DFT results

r2SCAN meta-GGA gives Ba2 O6 Ti1 Zr1 (P4/mmm) (P = 16 GPa) an electron effective mass of 0.60 m_e.
DFT (PBEsol) predicts that manganese sulfide (R3̄m) ((0001) in-plane biaxial strain of +2.4%) has an electron effective mass of 0.77 m_e.
DFT (PBE) predicts that Ge1 Hf1 O6 Zr1 (P3m1) has an electron effective mass of 1.10 m_e.
DFT (PBEsol) predicts that Al1 As2 Ga5 P4 (P3m1) (+0.8% strain applied along the [112̄0] axis) (remark: doubtful: the result may have an error that comes from the set-up or the analysis) has an electron effective mass of 0.22 m_e.
PBEsol+D3(BJ) gives Al3 As1 Ga1 P3 (Cm) ((001) in-plane biaxial strain of +1%) an electron effective mass of 0.36 m_e.
r2SCAN+rVV10 gives Mg2 O6 P1 Y1 (Cc) an electron effective mass of 0.45 m_e.
PBE+D3(BJ) predicts that O3-nickel dioxide has an electron effective mass of 1.02 m_e.
DFT (PBEsol) predicts that Cd3SiO5 (P4/nmm) (+1% biaxial strain in the (001) plane, other dimensions held) has an electron effective mass of 0.23 m_e.